{"formula": "Sn3S4Se2", "case": "sheet, ε_biax = +0.75% in plane", "xc": "PBEsol+D3", "remark": "doubtful", "electron effective mass [m_e]": 0.36}
{"formula": "SnGe2Si3N8", "sg": "Cc", "xc": "GGA-PBEsol", "electron effective mass [m_e]": 0.35}